Calculated properties

RhIr [P4/mmm] by TPSS -> electronic DOS in a window of about ±0.4 eV centered on the Fermi energy 1.166 states/eV per atom
Ni2CoB3 [Amm2], +3% biaxial strain in the (001) plane, other dimensions held by PBE -> electronic DOS in a window of about ±0.4 eV centered on the Fermi energy 0.440 states/eV per atom, energy difference ΔE with respect to the unstrained lattice 24.70 meV atom⁻¹, mean in-plane stress (negative in compression) 15.31 GPa
Bi2Se [P-3m1], -1.2% biaxial strain in the (10-10) plane by PW91 (remark: doubtful) -> electronic DOS in a window of about ±0.4 eV centered on the Fermi energy 0.444 states/eV per atom
Y5Pb3 [P63/mcm] by SCAN -> electronic DOS in a window of about ±0.4 eV centered on the Fermi energy 0.593 states/eV per atom